crystal & symmetry & method & remark & result \\
\hline
Sb$_2$Se$_2$BrCl & #8 & r2SCAN+D3(BJ) & - & hole effective mass (harmonic mean over directions) 0.900 mₑ; largest normal-mode wavenumber at the simulation cell's Brillouin-zone center 230.3 1/cm; mixing energy relative to SbSeCl and SbSeBr in the P63mc structure 1.441 meV/atom \\
SrPb$_2$O$_2$I$_2$ & #12 & vdW-DF-cx & doubtful & hole effective mass (harmonic mean over directions) 1.305 mₑ \\
Mg$_2$SnGeP$_4$ & #82 & SOGGA11 & - & hole effective mass (harmonic mean over directions) 0.279 mₑ \\
Zn2SnSiSbAs3 & P1 & r²SCAN & - & hole effective mass (harmonic mean over directions) 0.118 mₑ \\
ordered GaSb$_{0.2}$As$_{0.8}$ & #82 & r2SCAN+SOC & - & hole effective mass (harmonic mean over directions) 0.102 mₑ \\
Rb3K2AgO2Te & P-4m2 & r²SCAN & doubtful & hole effective mass (harmonic mean over directions) 2.132 mₑ \\
Be$_3$Cd$_2$STe$_4$ & #8 & PBEsol+D3(BJ) & - & hole effective mass (harmonic mean over directions) 0.367 mₑ \\
InSiS3 & C2/m & SG4 & - & hole effective mass (harmonic mean over directions) 1.143 mₑ \\